[rev-vdW-DF2] reaction Ni(tmeda)Cl2* → NiCl2* + tmeda* on Al/Ni-terminated NiAl(110) precovered with 7.3 CH3 per nm², 1.64 nm² cell, tmeda: tetramethylethylenediamine (remark: DFT didn't follow the whole path): Ni-N distance in the transition state (breaking bond) = 2.22 Å, magnitude of the transition state's imaginary frequency (rigid slab) = 30 cm-1, net Bader charge on the adsorbate in the transition state = -0.73 e, zero-point correction to the forward barrier = -0.03 eV
[rev-vdW-DF2] the reaction Ni(iPr-dad)* + O* → Ni* + CH3CH(CH3)NCH(O)CHNCH(CH3)CH3* on Ni(111), iPr-dad: 1,4-diisopropyl-1,4-diazabutadiene (remark: the saddle is only one stage's, and another may be higher; DFT didn't follow the whole path): Ni-N distance in the transition state (breaking bond) = 2.07 Å, C-O distance in the transition state (forming bond) = 1.92 Å, magnitude of the transition state's imaginary frequency (rigid slab) = 397 cm-1, net Bader charge on the adsorbate in the transition state = -0.78 e, zero-point correction to the forward barrier = -0.04 eV